DFT results

Formula, Symmetry, Case, Functional, Remark, Result
In4SeS3, -, two-dimensional structure, vdW-DF-C09, -, harmonic mean of the directional hole effective masses 4.308 m₀
orthorhombic TiCu2Ag6, "Immm, No. 71", -, HSEsol, doubtful: it includes the strain energy of another functional's geometry, mixing energy relative to TiCu8 and TiAg8 in the I4/mmm structure 50.38 meV/atom
MAX-phase Ta2GaC, -, "As-on-Ga substitution, 1 in 8", rev-vdW-DF2, doubtful: it includes the strain energy of another functional's geometry, energy of substitution 0.5 eV
AuIn8, I4/mmm, "(101) surface, 8.2 Å film", hybrid DFT (HSE06), -, work function φ 3.9 eV